Calculated properties

compound; system; theory; result
gaseous Zr(NMe2)3(OSiH3); name: tris(dimethylamido)(siloxo)zirconium; ωB97X-D3(BJ); "Hirshfeld charge on Zr 0.72 e; charge per NMe2 ligand (Hirshfeld) -0.13 e; summed Hirshfeld atomic charges of the OSiH3 ligand -0.33 e"
gaseous Zr(OMe)4(NHMe2); name: (dimethylamine)tetramethoxozirconium; ωB97X-D3(BJ); "Hirshfeld charge on Zr 0.76 e; lowest Hirshfeld charge on a single methoxo ligand -0.26 e; maximum Hirshfeld group charge q(OMe) of an individual methoxo ligand -0.22 e; Hirshfeld charge of the dimethylamine ligand 0.23 e"